## monoclinic Sc5O7 (C2/m, monoclinic)
r²SCAN, Reuss's bound at 300 K results
Reuss bulk modulus at 300 K by r2SCAN: 182.8 GPa